Computed values

[r2SCAN meta-GGA] Zr3MoN4 (P-6m2): C33 = 487.6 GPa, C44 = 101.0 GPa, ν_VRH = 0.299, isotropic aggregate VP = 7.584 km s⁻¹, transverse wave speed cT in a polycrystalline solid = 4.062 km s⁻¹, Debye temperature (elastic) = 598.6 K